First-principles data

We ran r2SCAN+rVV10 on Mn2FeGe [F-43m] and found that its enthalpy of formation is 0.00 eV/atom. When YMnAl2 [Cmcm] is calculated with DFT-HSE06, the enthalpy of formation is -0.39 eV/atom. When Sc6Ir3NiPd2 [Cmmm] is calculated with TM, the enthalpy of formation is -0.81 eV/atom. When Ga5AlSb5As [P3m1] is calculated with MS0, the enthalpy of formation is -0.19 eV/atom. We ran mBEEF on ScNbO4 [C2/m] (remark: doubtful: it includes the strain energy of another functional's geometry) and found that its enthalpy of formation is -3.38 eV/atom. When CaAg2In [P4/mmm] is calculated with DFT-HSE06, the enthalpy of formation is -0.20 eV/atom. We ran DFT-r2SCAN on Na2Mg2AsSb [P4mm] and found that its enthalpy of formation is -0.71 eV/atom. When CsLiCdS2 [P3m1] is calculated with PET-MAD-S 1.6 (machine-learned potential), the enthalpy of formation is -1.24 eV/atom. When Cd2HgZn3Te6 [P3m1] is calculated with optB86b-vdW, the enthalpy of formation is -0.32 eV/atom. When KRbNaInF6 [F-43m] is calculated with PBEsol+D3, the enthalpy of formation is -3.03 eV/atom. We ran DFT-PBEsol on GaAl2NP2 [Imm2] and found that its enthalpy of formation is -0.58 eV/atom. When Sr2Al7GaS14 [P1] is calculated with SevenNet-l3i5 (machine-learned potential), the enthalpy of formation is -1.23 eV/atom.